First-principles data

With r2SCAN and r2SCAN+rVV10, we obtain for ZnIn₂Se₃S (P1) (remark: signs depend on the cell's orientation) an ionic contribution to the electro-optic coefficient r63 of -0.91 pm/V, an ionic contribution to the electro-optic coefficient r52 of -0.39 pm/V, an ionic contribution to the electro-optic coefficient r41 of -0.36 pm/V, an ionic contribution to the electro-optic coefficient r53 of 0.23 pm/V, an ionic contribution to the electro-optic coefficient r31 of 0.06 pm/V and an ionic contribution to the electro-optic coefficient r13 of 0.21 pm/V. Calculations on rubidium pentasulfide (Rb₂S₅) (P2₁2₁2₁) with r2SCAN and r2SCAN+rVV10 (remark: signs depend on the cell's orientation) yield an ionic contribution to the electro-optic coefficient r41 of 0.86 pm/V, an ionic contribution to the electro-optic coefficient r52 of 0.36 pm/V and an ionic contribution to the electro-optic coefficient r63 of -0.13 pm/V. Calculations on CaNb₂F₁₂ (C2) with r2SCAN and r2SCAN+rVV10 (remark: signs depend on the cell's orientation) yield an ionic contribution to the electro-optic coefficient r61 of -0.51 pm/V, an ionic contribution to the electro-optic coefficient r22 of 0.28 pm/V, an ionic contribution to the electro-optic coefficient r12 of -0.22 pm/V, an ionic contribution to the electro-optic coefficient r41 of 0.16 pm/V, an ionic contribution to the electro-optic coefficient r52 of -0.15 pm/V and an ionic contribution to the electro-optic coefficient r32 of -0.08 pm/V. Calculations on Hf3SiO8 (I-42m) with DFT-r2SCAN (remark: signs depend on the cell's orientation) yield an ionic contribution to the electro-optic coefficient r41 of -1.27 pm/V and an ionic contribution to the electro-optic coefficient r63 of -0.76 pm/V. Calculations on cadmium sulphide (CdS) (R3m) with r2SCAN and r2SCAN+rVV10 (remark: signs depend on the cell's orientation) yield an ionic contribution to the electro-optic coefficient r33 of -1.33 pm/V, an ionic contribution to the electro-optic coefficient r13 of 0.67 pm/V, an ionic contribution to the electro-optic coefficient r51 of 0.63 pm/V and an ionic contribution to the electro-optic coefficient r22 of -0.31 pm/V. Calculations on K2Zn2Si8O19 (C2) with DFT-r2SCAN (remark: signs depend on the cell's orientation) yield an ionic contribution to the electro-optic coefficient r12 of -0.79 pm/V, an ionic contribution to the electro-optic coefficient r43 of -0.18 pm/V, an ionic contribution to the electro-optic coefficient r22 of 0.13 pm/V, an ionic contribution to the electro-optic coefficient r32 of -0.07 pm/V, an ionic contribution to the electro-optic coefficient r61 of -0.16 pm/V and an ionic contribution to the electro-optic coefficient r52 of -0.18 pm/V. With r2SCAN and r2SCAN+rVV10, we obtain for In₂Se₅ (Cc) (remark: signs depend on the cell's orientation) an ionic contribution to the electro-optic coefficient r11 of 3.91 pm/V, an ionic contribution to the electro-optic coefficient r31 of -1.95 pm/V, an ionic contribution to the electro-optic coefficient r53 of -0.62 pm/V, an ionic contribution to the electro-optic coefficient r23 of 0.97 pm/V, an ionic contribution to the electro-optic coefficient r21 of -0.57 pm/V and an ionic contribution to the electro-optic coefficient r62 of 0.66 pm/V. With r2SCAN and r2SCAN+rVV10, we obtain for Cs₃SbO₃ (P2₁3) (remark: signs depend on the cell's orientation) an ionic contribution to the electro-optic coefficient r41 of -0.18 pm/V. Calculations on Y₃InO₆ (Cmc2₁) with DFT-r2SCAN (remark: signs depend on the cell's orientation) yield an ionic contribution to the electro-optic coefficient r23 of 4.83 pm/V, an ionic contribution to the electro-optic coefficient r33 of 3.35 pm/V, an ionic contribution to the electro-optic coefficient r13 of -1.47 pm/V, an ionic contribution to the electro-optic coefficient r51 of -0.35 pm/V and an ionic contribution to the electro-optic coefficient r42 of 0.00 pm/V. Calculations on SbP3O9 (Cc) with DFT-r2SCAN (remark: signs depend on the cell's orientation) yield an ionic contribution to the electro-optic coefficient r33 of -3.27 pm/V, an ionic contribution to the electro-optic coefficient r11 of 3.92 pm/V, an ionic contribution to the electro-optic coefficient r31 of 2.62 pm/V, an ionic contribution to the electro-optic coefficient r21 of 2.51 pm/V, an ionic contribution to the electro-optic coefficient r53 of 1.14 pm/V and an ionic contribution to the electro-optic coefficient r62 of 1.19 pm/V. With DFT-r2SCAN, we obtain for magnesium thiogallate (MgGa₂S₄) (I4̄) (remark: signs depend on the cell's orientation) an ionic contribution to the electro-optic coefficient r41 of 0.20 pm/V, an ionic contribution to the electro-optic coefficient r63 of -0.05 pm/V, an ionic contribution to the electro-optic coefficient r13 of 0.04 pm/V and an ionic contribution to the electro-optic coefficient r51 of -0.16 pm/V. With DFT-r2SCAN, we obtain for Y4Zr3O12 (P1) (remark: signs depend on the cell's orientation) an ionic contribution to the electro-optic coefficient r11 of 1.55 pm/V, an ionic contribution to the electro-optic coefficient r13 of -1.19 pm/V, an ionic contribution to the electro-optic coefficient r53 of 1.14 pm/V, an ionic contribution to the electro-optic coefficient r12 of 0.91 pm/V, an ionic contribution to the electro-optic coefficient r22 of 0.88 pm/V and an ionic contribution to the electro-optic coefficient r23 of -0.92 pm/V. Calculations on Na₄SnO₃ (Cc) with DFT-r2SCAN (remark: signs depend on the cell's orientation) yield an ionic contribution to the electro-optic coefficient r51 of -0.12 pm/V, an ionic contribution to the electro-optic coefficient r13 of -0.25 pm/V, an ionic contribution to the electro-optic coefficient r31 of 0.08 pm/V, an ionic contribution to the electro-optic coefficient r53 of 0.27 pm/V, an ionic contribution to the electro-optic coefficient r11 of 0.40 pm/V and an ionic contribution to the electro-optic coefficient r23 of -0.07 pm/V. With r2SCAN and r2SCAN+rVV10, we obtain for CsHgBr3 (P3121) (remark: signs depend on the cell's orientation) an ionic contribution to the electro-optic coefficient r11 of -3.01 pm/V and an ionic contribution to the electro-optic coefficient r41 of -1.19 pm/V. With r2SCAN and r2SCAN+rVV10, we obtain for Al₂SbP (P4̄m2) (remark: signs depend on the cell's orientation) an ionic contribution to the electro-optic coefficient r13 of 0.51 pm/V and an ionic contribution to the electro-optic coefficient r51 of 0.63 pm/V. With DFT-r2SCAN, we obtain for RbCd(NO₂)₃ (R3) (remark: signs depend on the cell's orientation) an ionic contribution to the electro-optic coefficient r33 of -0.34 pm/V, an ionic contribution to the electro-optic coefficient r13 of 0.04 pm/V, an ionic contribution to the electro-optic coefficient r51 of -0.24 pm/V, an ionic contribution to the electro-optic coefficient r41 of -1.07 pm/V, an ionic contribution to the electro-optic coefficient r11 of -0.01 pm/V and an ionic contribution to the electro-optic coefficient r22 of -0.05 pm/V. Calculations on Al₂TeSe₂ (I4₁md) with r2SCAN and r2SCAN+rVV10 (remark: signs depend on the cell's orientation) yield an ionic contribution to the electro-optic coefficient r33 of -0.20 pm/V, an ionic contribution to the electro-optic coefficient r51 of -0.63 pm/V and an ionic contribution to the electro-optic coefficient r13 of -0.29 pm/V. With DFT-r2SCAN, we obtain for wurtzstannite copper cadmium germanium sulfide (remark: signs depend on the cell's orientation) an ionic contribution to the electro-optic coefficient r33 of -0.89 pm/V, an ionic contribution to the electro-optic coefficient r23 of 1.12 pm/V, an ionic contribution to the electro-optic coefficient r42 of 0.53 pm/V, an ionic contribution to the electro-optic coefficient r51 of 0.57 pm/V and an ionic contribution to the electro-optic coefficient r13 of 0.30 pm/V. Calculations on GaAlTe₂ (P6̄m2) with r2SCAN and r2SCAN+rVV10 (remark: signs depend on the cell's orientation) yield an ionic contribution to the electro-optic coefficient r22 of -0.13 pm/V. With r2SCAN and r2SCAN+rVV10, we obtain for InS (R3m) (remark: signs depend on the cell's orientation) an ionic contribution to the electro-optic coefficient r22 of -0.12 pm/V, an ionic contribution to the electro-optic coefficient r33 of -0.11 pm/V, an ionic contribution to the electro-optic coefficient r51 of 0.17 pm/V and an ionic contribution to the electro-optic coefficient r13 of 0.04 pm/V. Calculations on ScAs₃O₉ (Cc) with DFT-r2SCAN (remark: signs depend on the cell's orientation) yield an ionic contribution to the electro-optic coefficient r42 of 1.00 pm/V, an ionic contribution to the electro-optic coefficient r23 of 0.98 pm/V, an ionic contribution to the electro-optic coefficient r11 of 0.63 pm/V, an ionic contribution to the electro-optic coefficient r33 of -0.51 pm/V, an ionic contribution to the electro-optic coefficient r13 of -0.50 pm/V and an ionic contribution to the electro-optic coefficient r21 of 0.63 pm/V. Calculations on magnesium gallate (MgGa₂O₄) (P4₁22) with DFT-r2SCAN (remark: signs depend on the cell's orientation) yield an ionic contribution to the electro-optic coefficient r41 of 0.02 pm/V. Calculations on AgAlGeSe₄ (I4̄) with r2SCAN and r2SCAN+rVV10 (remark: signs depend on the cell's orientation) yield an ionic contribution to the electro-optic coefficient r41 of 1.84 pm/V, an ionic contribution to the electro-optic coefficient r63 of 0.14 pm/V, an ionic contribution to the electro-optic coefficient r51 of -0.11 pm/V and an ionic contribution to the electro-optic coefficient r13 of 0.34 pm/V. Calculations on TlBe₂(BO₃)F₂ (R32) with DFT-r2SCAN (remark: signs depend on the cell's orientation) yield an ionic contribution to the electro-optic coefficient r11 of -0.15 pm/V and an ionic contribution to the electro-optic coefficient r41 of 0.13 pm/V.